Calculated properties

Calculations on a Ga atom (neighbours O at 1.86, 1.87 and 1.89 Å; H at 1.52 Å; nearest metal Ga at 3.03 Å; 1.52 Å from the defect) at an O vacancy holding one H (charge -1; as H on metal; the missing O was bonded to 3 Ga; nearest metals Ga at 2.0 Å, Ga at 2.0 Å, Ga at 2.6 Å, In at 3.2 Å and Ga at 3.3 Å) in amorphous ternary oxide containing indium and gallium in a mole ratio of 1 to 2 with LAK ΔSCF on r2SCAN geometries (remark: not checked against measurements; a learned potential made the glass; metals trap two of the electrons, and in HSE06 such forms are almost never as stable as charge +1; without the cell's charged background, about 0.2 eV higher per unit of positive charge) yield a Ga 2p binding energy relative to the average for gallium in the defect-free film of -0.51 eV.

With rev-vdW-DF2, we obtain for an ordered monolayer of the phosphonic acid C12H27O3P (R-PO(OH)2 → RPO3H* + H*, R = dodecyl, H* on a surface anion) on clean β-Ga2O3(010) (areal density 2.91 nm⁻², 2-molecule supercell) (remark: not checked against measurements; the uncoated surface has a lower, rebuilt form; protons moved, so the layer isn't quite the equation's product; includes a rearrangement of the surface) an energy change per molecule on reaction of the gas with the uncoated surface (negative if energy is released) of -4.62 eV and a reaction energy per unit area relative to the uncoated surface and gas-phase molecules (negative = favorable) of -13.4 eV/nm².